Computed values

According to LDA, O_i^{0} in Nb4Cr4CN3 (space group Amm2) (24 atoms/cell) has a density of states within about 0.4 eV of the Fermi level of 0.390 states/eV per atom.
According to PBEsol, Ga4As3N (space group Pm-3m) has a density of states within about 0.4 eV of the Fermi level of 0.494 states/eV per atom and an energy of mixing from GaN and GaAs in the Fm-3m structure of 344.4 meV/atom.